Simulation summary

formula  system  method  remark  result
amorphous SiO2 with 1.4 free OH per nm²  etch step (*O)SiF3 + HF(g) → *OH + SiF4(g) (HF breaking the last Si-O back bond; once the site has reacted with 2 HF), at the Si that starts bonded to F at 1.56, F at 1.57, F at 1.58 and O at 1.59 Å, whose 1.59 Å bond breaks, 1.45 nm² cell  transition-state theory on RPBE//r2SCAN+rVV10  r2SCAN+rVV10 missed its lab check on barriers; one patch of a glass that a learned potential made; one site of one small amorphous model; the surface is metastable, as it has a lower form  log10 of the rate of crossing the barrier in s⁻¹ (from the gas at 1 Torr, per free site, 25 °C) -16.0; log10 of the rate of crossing the barrier in s⁻¹ (from the gas at 1 Torr, per free site, 250 °C) -8.1; log10 of the rate of crossing the barrier in s⁻¹ (from the gas at 1 Torr, per free site, 600 °C) -3.8
Cl-covered Si(001)-2×1  reaction SiCl2(g) + Cl* → SiCl3* (insertion in a surface bond) at a surface Ge atom next to Si, surface cell area 2.36 nm²  transition-state theory on ωB97M-V//r2SCAN+rVV10 with a CCSD(T) cluster correction  not checked against measurements  log10 of the rate of crossing the barrier in s⁻¹ (from the gas at 1 Torr, per free site, 400 °C) -0.2; log10 of the rate of crossing the barrier in s⁻¹ (from the gas at 1 Torr, per free site, 600 °C) 0.2; log10 of the rate of crossing the barrier in s⁻¹ (from the gas at 1 Torr, per free site, 800 °C) 0.5; log10 of the rate of crossing the barrier in s⁻¹ (from the gas at 1 Torr, per free site, 1000 °C) 0.7; log10 of the rate constant of crossing the barrier in s⁻¹ (from the adsorbed state, 400 °C) 8.7; log10 of the rate constant of crossing the barrier in s⁻¹ (from the adsorbed state, 600 °C) 9.4
clean Ge(001)-(2×1) surface, ε<sub>xx</sub> = ε<sub>yy</sub> = +1.5%  reaction SiH2Cl2(g) → SiH2Cl* + Cl* (dissociative adsorption; the two halves go to facing atoms of two dimer rows) at whichever two nearby dimer atoms give the lowest path (bare Ge and bare Ge), surface cell area 2.64 nm²  transition-state theory on RPBE//r2SCAN+rVV10  r2SCAN+rVV10 missed its lab check on barriers  log10 of the rate of crossing the barrier in s⁻¹ (from the gas at 1 Torr, per free site, 300 °C) -3.5; log10 of the rate of crossing the barrier in s⁻¹ (from the gas at 1 Torr, per free site, 400 °C) -2.8; log10 of the rate of crossing the barrier in s⁻¹ (from the gas at 1 Torr, per free site, 500 °C) -2.3
H-covered In<sub>0.5</sub>Ga<sub>0.5</sub>P(001)-2×2  reaction InCH3(g) + H* → InH(CH3)* (insertion in a surface bond) at a surface P atom, 1.28 nm² periodic cell with one H atom on every dimer  transition-state theory on rev-vdW-DF2//r2SCAN+rVV10  not checked against measurements; one random arrangement of the alloy  log10 of the rate of crossing the barrier in s⁻¹ (from the gas at 1 Torr, per free site, 400 °C) 2.2; log10 of the rate of crossing the barrier in s⁻¹ (from the gas at 1 Torr, per free site, 550 °C) 2.3; log10 of the rate of crossing the barrier in s⁻¹ (from the gas at 1 Torr, per free site, 700 °C) 2.4; log10 of the rate constant of crossing the barrier in s⁻¹ (from the adsorbed state, 400 °C) 7.5; log10 of the rate constant of crossing the barrier in s⁻¹ (from the adsorbed state, 550 °C) 8.4; log10 of the rate constant of crossing the barrier in s⁻¹ (from the adsorbed state, 700 °C) 9.0
clean 2×1-reconstructed Si(001) surface with one Sb atom at the nearest like surface site to which the reaction site is not bonded  reaction SiH2Cl2(g) → SiHCl2* + H* (dissociative adsorption) at the two atoms of one dimer (bare Si and bare Si), surface cell area 2.36 nm²  transition-state theory on HSE06-D3(BJ)//r2SCAN+rVV10  r2SCAN+rVV10 missed its lab check on barriers  log10 of the rate of crossing the barrier in s⁻¹ (from the gas at 1 Torr, per free site, 400 °C) 3.6; log10 of the rate of crossing the barrier in s⁻¹ (from the gas at 1 Torr, per free site, 600 °C) 3.1; log10 of the rate of crossing the barrier in s⁻¹ (from the gas at 1 Torr, per free site, 800 °C) 2.9; log10 of the rate of crossing the barrier in s⁻¹ (from the gas at 1 Torr, per free site, 1000 °C) 2.7; log10 of the rate constant of crossing the barrier in s⁻¹ (from the adsorbed state, 400 °C) 10.8; log10 of the rate constant of crossing the barrier in s⁻¹ (from the adsorbed state, 600 °C) 11.0
Si(111) with a monolayer of F (one on each outermost Si atom)  etch step (*Si)SiF3 + HCl(g) → *SiH + SiClF3(g) (HCl breaking the last Si-Si back bond; once the site has reacted with 2 F2), 1.15 nm² supercell  transition-state theory on RPBE//r2SCAN+rVV10  r2SCAN+rVV10 missed its lab check on barriers; a lower path may exist; an adsorbed atom starts beneath the surface; other bonds change too  log10 of the rate of crossing the barrier in s⁻¹ (from the gas at 1 Torr, per free site, 25 °C) -32.9; log10 of the rate of crossing the barrier in s⁻¹ (from the gas at 1 Torr, per free site, 250 °C) -17.6; log10 of the rate of crossing the barrier in s⁻¹ (from the gas at 1 Torr, per free site, 600 °C) -9.3
OH/NH-terminated β-Si<sub>3</sub>N<sub>4</sub>(0001) (6.0 OH/nm², 6.0 NH/nm²)  etch step (*N)2(*NH)SiF + HF(g) → (*N)2SiF2···*NH2 (HF adding across the Si-N back bond (to *NH)), 1.50 nm² supercell  transition-state theory on HSE06-D3(BJ)//r2SCAN+rVV10 with a ωB97M-V cluster correction  r2SCAN+rVV10 missed its lab check on barriers; the surface is metastable, as it has a lower form  log10 of the rate of crossing the barrier in s⁻¹ (from the gas at 1 Torr, per free site, 25 °C) -12.7; log10 of the rate of crossing the barrier in s⁻¹ (from the gas at 1 Torr, per free site, 250 °C) -6.3; log10 of the rate of crossing the barrier in s⁻¹ (from the gas at 1 Torr, per free site, 600 °C) -2.8; log10 of the rate constant of crossing the barrier in s⁻¹ (from the adsorbed state, 25 °C) -8.5; log10 of the rate constant of crossing the barrier in s⁻¹ (from the adsorbed state, 250 °C) 0.3; log10 of the rate constant of crossing the barrier in s⁻¹ (from the adsorbed state, 600 °C) 5.0
(000-1)-oriented 4H-SiC with its surface capped by H atoms  reaction SiH4(g) + H* → SiH3* + H2(g) (exchange with a surface group; the molecule's Si atom gives one of its own H atoms to the leaving group, and takes the surface's) at a surface C atom, 0.98 nm² surface cell  transition-state theory on HSE06-D3(BJ)//r2SCAN+rVV10  not checked against measurements; a higher saddle may lie on the way; an unconfirmed saddle  log10 of the rate of crossing the barrier in s⁻¹ (from the gas at 1 Torr, per free site, 1100 °C) -1.1; log10 of the rate of crossing the barrier in s⁻¹ (from the gas at 1 Torr, per free site, 1350 °C) 0.6; log10 of the rate of crossing the barrier in s⁻¹ (from the gas at 1 Torr, per free site, 1600 °C) 1.8